Simulation summary

1. O/Ru(0001) (hcp Ru) at 14.8 O atoms/nm² after random deposition and annealing, mean over 2 configurations, 101 Å² surface unit cell: r2SCAN meta-GGA (remark: not checked against measurements) k∥-conserving fraction of electron reflection 0.46, probability of electron reflection into another band 0.41
2. bare a-InGaZnO$_{4}$, Br atom (bonded to 2 Zn of the surface) of reacted HBr (split into Br (on Zn) and H (on O)), adsorbed at a surface density of 0.86 × 10¹⁴ per cm²: PBEsol ΔSCF on r²SCAN+rVV10 geometries (remark: not checked against measurements; one small patch, and a learned potential made the glass; other products may be lower) Br 3d5/2 binding energy shift relative to Br bonded to H in gas-phase HBr -2.44 eV
3. HfO2 in P21/c, baddeleyite structure, axes a < b < c, β = 100°, in uniaxial strain normal to (010), lateral lattice held: r2SCAN meta-GGA P-wave modulus M at small strain 446 GPa
4. TiN(111) surface with 1 ML of F at the lattice positions of the next N layer, Mo(CO)6 adsorbed, cell footprint 0.93 nm²: RPBE//r²SCAN+rVV10 (remark: not checked against measurements) adsorption energy for molecular (undissociated) adsorption, negative if favorable 0.26 eV
5. gas-phase electron-impact dissociative ionization FeH(CO) + e⁻ → CO⁺ + FeH + 2e⁻: r²SCAN-D4//ωB97X-D3(BJ) (remark: not checked against measurements) 0 K thermochemical limit for the reaction 15.80 eV
6. In-Ga-Zn oxide (amorphous, 2:3:1 metal atomic ratio), O atom (bonded to 1 In, 1 Ga and 1 Zn; to 1 In, 1 Ga and 2 Zn without the defect; 2.38 Å from the defect) at interstitial H (charge -1; as H on metal; nearest metals Ga at 1.5 Å, Ga at 1.9 Å, Ga at 3.1 Å, Ga at 3.6 Å and In at 3.8 Å): r2SCAN meta-GGA (remark: such values missed their lab check; a learned potential made the glass; usually not the lowest form at this charge; includes a lasting rearrangement of the glass) ¹⁷O QCC (C_Q) 6.08 MHz, η (EFG) 0.03
7. free-standing (001) slab of tetragonal (P42/nmc) Hf$_{0.5}$Zr$_{0.5}$O$_{2}$ with 4 cation layers, indices defined for lattice constants 3.6, 3.6, 5.2 Å, hafnium and zirconium occupying alternate planes, double-sided adsorption with 2 H$_{2}$O per side in a 26 Å² cell: LDA on r²SCAN+rVV10 geometries (remark: not checked against measurements; it may have no barrier to the lower form; only metastable) E − E$_{ref}$ (ref.: bulk monoclinic P21/c with isolated H$_{2}$O at 0 K) -128.6 meV per cation
8. wurtzite Al$_{0.67}$Sc$_{0.33}$N(0001) film sandwiched between two Al(111) electrodes under short-circuit boundary conditions, 8 cation planes thick, ordered alloy with zigzag chains of the rarer cation, fcc Al strained to fit the film, abrupt single-domain model, with 1/3 N removed for each outermost cation at its top interface, polarized away from the top interface, at the interface that the polarization points away from: r²SCAN+rVV10 (remark: not checked against measurements) vertical distance between the outermost film cations and the electrode's surface plane 2.73 Å, intralayer buckling of the electrode's 1st layer 0.72 Å, areal Bader charge density of the nearer half of the electrode 3.07 e/nm², mean Bader charge on the outermost nitrogen atoms of the film -2.32 e, maximum vertical offset Δz of the film's N from its outermost cations (positive toward the electrode) 0.54 Å
9. loss of one H atom from adsorbed CH$_{3}$CCHCCH$_{3}$ to the Al/Sc-terminated Al$_{3}$Sc(111) surface, leaving CH$_{3}$CCHCCH$_{2}$* and H*: harmonic transition-state theory on r²SCAN+rVV10//rev-vdW-DF2 (remark: the same calculation in rev-vdW-DF2 missed its lab check on barriers) log10(k$_{f}$/s⁻¹) at 200 °C 3.3, log10(k$_{f}$/s⁻¹) at 300 °C 4.9, log10(k$_{f}$/s⁻¹) at 400 °C 6.1, common logarithm of the rate constant of the back reaction in s⁻¹ per site, at 300 °C and unit coverages 8.1
10. Ge(111):H (1 H per top Ge), etch step (*Ge)3GeH + HF(g) + NH3(g) → (*Ge)3GeF + H2(g) + NH3(g) (HF replacing H, with NH3 as the proton's relay), computational cell spanning 1.25 nm² in the surface plane: transition-state theory on RPBE//r²SCAN+rVV10 (remark: r2SCAN+rVV10 missed its lab check on barriers) log10 of the forward rate constant (s⁻¹) at 25 °C, starting from the adsorbed reactant -9.4, log10 of the forward rate constant (s⁻¹) at 250 °C, starting from the adsorbed reactant -0.4
11. formation of the NH$_{3}$⁺ fragment ion via e⁻ + Ti(NH$_{3}$) → Ti + NH$_{3}$⁺ + 2e⁻ in the gas phase: B2GP-PLYP-D3(BJ)//ωB97X-D3(BJ) (remark: not checked against measurements; a ground state's spin is unsure) 0 K thermochemical limit for the reaction 10.66 eV
12. the aqueous cleavage of the Si-Si bond of SiH2(SiH3)-SiH3 (a cluster model of silicon) by NH2O⁻, 3 further explicit waters, etchant at 1 mol/L, associative path: LC-ωPBE-D3(BJ)/SMD//B3LYP-D4 (remark: this method missed its lab check) G$_{rel}$ of the reactant complex (RC) at 25 °C, with the infinitely separated reactants set to zero 26.1 kJ mol⁻¹, ΔG of TS1 for Si-O bond formation at 25 °C with respect to the separate reactants 29.3 kJ mol⁻¹, ΔG of the first intermediate (adduct) vs. separated reactants at 25 °C 15.2 kJ mol⁻¹, ΔG(TS2, Si–Si cleavage) vs. separated reactants at 25 °C 57.7 kJ mol⁻¹, G$_{rel}$ of intermediate 2 after bond scission and attachment of a new group to the center (25 °C, reference: separated reactants) 57.4 kJ mol⁻¹, ΔG(separated reactants → H-transfer TS3) at 25 °C 81.1 kJ mol⁻¹
13. polar orthorhombic HfO$_{2}$ (space group 29) with a cation-site C fraction of 6.25%, zero pressure, single Hf$_{30}$C$_{2}$O$_{64}$ SQS realization, lowest switching path found with all atoms free to move independently, 32 f.u.: HSE06 on r²SCAN+rVV10 geometries (remark: not checked against measurements) barrier height for polarization switching 35.7 meV per formula unit
14. amorphous SiO$_{2}$ surface with an OH density of 4.1 nm⁻², reaction [C4H9O3P]H* + HfCl4 → [C4H9O3P]HfCl3* + HCl at a full inhibitor layer of butylphosphonic acid (bound by BuPO3H2 + OH* → PC4H10O3* + H2O; 3.4 per nm²), less one molecule per cell,, at a gas pressure of 10 Pa, in a 1.45 nm² simulation cell: transition-state theory on HSE06-D3(BJ)//r²SCAN+rVV10 (remark: not checked against measurements; from a constrained structure, not a true saddle; one patch of a glass that a learned potential made; the constraint may raise the top; the products lie above the transition state; the separated products may be too high; the slab has a lower form; with estimated vibrations) log10 of the net rate per site in s⁻¹ at 150 °C, for this reaction in the absence of competing ones 2.1, log10 of the net rate per site in s⁻¹ at 250 °C, for this reaction in the absence of competing ones 4.0, log10 of the net rate per site in s⁻¹ at 350 °C, for this reaction in the absence of competing ones 4.1
15. gaseous NiF(dmamp)⁻, doublet, anion of: (1-dimethylamino-2-methyl-2-propoxo)fluoronickel: ωB97X-D3(BJ) Ni–F distance 1.890 Å, Ni–O distance 1.941 Å, Ni–N distance 2.148 Å, angle between the Ni–F and Ni–N bonds 102 °, angle between the Ni–F and Ni–O bonds 172 °, angle between the Ni–N and Ni–O bonds 86 °
16. IrAl in Pm-3m, S trapped at a vacancy of Al, S next to 6 Ir and 2 Al, including the vacancy's formation, S taken from S2 gas, removed Al referred to the pure element: r2SCAN meta-GGA (remark: not checked against measurements; the real crystal is probably full of vacancies, unlike this ideal one) dissolution energy neglecting zero-point vibrations 4.41 eV, ZPE-corrected solution energy 4.43 eV
17. NiAs-type PtSb: r²SCAN + Boltzmann transport with electron-phonon scattering (remark: this method missed its lab check on Hall coefficients for a constant mean free path) 295 K ordinary Hall coeff. (low field, B along a, − for electrons, + for holes) -0.736 ×10⁻¹⁰ m³/C, ordinary weak-field Hall coefficient at 295 K with the field along the c axis (negative for electron-like carriers) -1.73 ×10⁻¹⁰ m³/C, ordinary Hall coefficient R$_{0}$ in the weak-field limit at 295 K, averaged over directions (negative for electron-like carriers) -1.07 ×10⁻¹⁰ m³/C, μ$_{Hall}$ (295 K, e-ph scattering only, from direction-averaged quantities) 5.9 cm²/Vs
18. gas-phase dissociative ionization e⁻ + SiCpF → SiCp⁺ + F + 2 e⁻: ωB97M-V//ωB97X-D3(BJ) (remark: not checked against measurements) 0 K thermochemical limit for the reaction 11.18 eV
19. dissociation of SiClN(C(CH$_{3}$)(NCH$_{3}$))(CH$_{3}$)* into Me-amd* and SiCl* on the Si-terminated (011) surface of MnP-type RhSi (axes b < a < c), Me-amd: N,N'-dimethylacetamidinate: harmonic transition-state theory on optB88-vdW//rev-vdW-DF2 (remark: the same calculation in rev-vdW-DF2 missed its lab check on barriers; a lower minimum than the products' lies just after the saddle) common logarithm of the rate constant of the back reaction in s⁻¹ per site, at 300 °C and unit coverages 10.4
20. N in the Σ11 (332) symmetric grain boundary with a [1$\bar{1}$0] tilt axis in bcc Mo, at interstitial sites, 4.3 atoms nm⁻² of solute: r2SCAN meta-GGA minimum N-Mo distance 2.08 Å, q$_{Bader}$(N solute) -1.52 e, GB expansion along the plane normal, referenced to the clean GB 0.13 Å
21. monoclinic HfO2(010) between TiN(001) electrodes with 3.7 more O per nm², Hf atom (bonded to 5 O at 1.94 to 2.14 Å; 2.0 Å from the defect's centre; 3.2 Å into the monoclinic HfO2(010) from the electrode's outer plane) at an O vacancy (2.0 Å into the monoclinic HfO2(010) from the electrode's outer plane) in a stack: r2SCAN meta-GGA (remark: one small model of the interface; includes a wider rearrangement of the stack; atoms move off their sites; the defect has rebonded away from its first site) net atomic charge of Hf from Bader analysis of the ground state 2.69 e, screening charge (electrons gained) on the core-hole atom in bands within roughly 1 eV of E$_{F}$ 0.34
22. baddeleyite (zirconium dioxide), N–H complex (N$_{O}$–H$_{i}$), charge -1, spin 1/2, on the O site with 3 Zr at a mean 2.09 Å, about C1 symmetry, nucleus: Zr with 6 O at 2.13 to 2.28 Å, 1 N at 2.17 Å and 1 H at 2.41 Å, with the most spin: DD-PBE0 on HSE06 geometries (remark: hardly checked against measurements for such a metal; this charge is never the stable one; much of the isotropic part may be the PAW potential's error; the isotropic part is numerically unsure by about 3 MHz; the orbital term is left out, and may be large; the isotropic part lacks core polarization) isotropic component of the ⁹¹Zr hyperfine tensor 55.7 MHz
23. the gas-phase ion-pair formation e⁻ + Ir(allyl)(CO)2 → Ir(allyl)(CO)⁻ + CO⁺ + e⁻: B2GP-PLYP-D3(BJ)//ωB97X-D3(BJ) (remark: not checked against measurements) 0 K thermochemical limit for the reaction 15.39 eV
24. Al adatom on Cu(111): RPBE (remark: the same calculation in r2SCAN+rVV10 missed its lab check on metal adatoms) atomic adsorption energy with respect to the isolated atom (negative means binding) -2.638 eV